When the orthorhombic platinum silicide (001) surface (Pnma) (14.9-Å-thick slab) is calculated with DFT (PBE), the electronic DOS in a window of about ±0.2 eV centered on the Fermi energy is 0.359 states/eV per atom.
When a free-standing 2D crystal of ordered W$_{0.5}$Mo$_{0.5}$Te$_{2}$ (Pmn2$_{1}$) (3-layer-thick film) is calculated with DFT (LDA), the electronic DOS in a window of about ±0.2 eV centered on the Fermi energy is 0.243 states/eV per atom.
We ran DFT (PBE) on the TaNbC (11-20) surface (P3m1) (4.7-Å-thick slab) and found that its electronic DOS in a window of about ±0.2 eV centered on the Fermi energy is 0.842 states/eV per atom.
When a (0001)-oriented film of Cu (copper) (≈13-Å-thick layer) is calculated with DFT (PBEsol), the electronic DOS in a window of about ±0.2 eV centered on the Fermi energy is 0.346 states/eV per atom.
When the FeCoB$_{2}$ (010) surface (Amm2) (8.6-Å-thick slab) is calculated with r²SCAN+rVV10, the electronic DOS in a window of about ±0.2 eV centered on the Fermi energy is 0.604 states/eV per atom, the near-E$_{F}$ spin polarization is -35.66 % and the maximum spin magnetic moment on a single atom is 2.573 Bohr magnetons.
We ran DFT (PBE) on SnSi$_{4}$C$_{3}$Ge$_{2}$ (R3m) and found that its electronic DOS in a window of about ±0.2 eV centered on the Fermi energy is 0.126 states/eV per atom.
We ran rev-vdW-DF2 on a free-standing 2D crystal of MnFeCl$_{4}$ (C2/m) (2-layer-thick film) and found that its electronic DOS in a window of about ±0.2 eV centered on the Fermi energy is 0.663 states/eV per atom, its near-E$_{F}$ spin polarization is -99.99 % and its maximum spin magnetic moment on a single atom is 4.411 Bohr magnetons.
When SrCu$_{2}$Ga (R-3m) is calculated with DFT (PBEsol), the electronic DOS in a window of about ±0.2 eV centered on the Fermi energy is 0.482 states/eV per atom and the Fermi-surface average of v$_{F}$ is 6.256 10⁵ m/s.